Er₅Ni₃Al₃Ge₄ [Pmmn, orthorhombic]; r²SCAN; electron occupation of the 4s subshell per germanium atom 1.3; centre of gravity of the occupied Ge 4s states with respect to the Fermi energy -9.23 eV; electron occupation of the 4p subshell per germanium atom 3.1; centre of gravity of the occupied Ge 4p states with respect to the Fermi energy -3.16 eV